Computed values

[r2SCAN ΔSCF on r2SCAN+rVV10 geometries] silanol-terminated SiO2 (α-cristobalite, (101) face) with 4.9 single ≡Si–OH sites per nm², surface O atom (bonded to H and Si, and to In of the adsorbate; donating an H bond to O; 0.1 Å below the adsorbate-free surface's top heavy atom) beside the adsorbed product of the step O-H* + InMe3 → O-InMe2* + CH4, adsorbed at a surface density of 0.61 × 10¹⁴ per cm² (remark: its lab check passed, but had no case like this; the product may have lower forms): core-level O 1s binding energy (from the vacuum level of the adsorbate-free surface, calibrated to one measured line) = 539.07 eV, core-level O 1s binding-energy shift (relative to the substrate's own line) = 1.10 eV, initial-state part of the O 1s shift (relative to the substrate's own line) = 0.94 eV, final-state (screening) part of the O 1s shift (relative to the substrate's own line) = 0.16 eV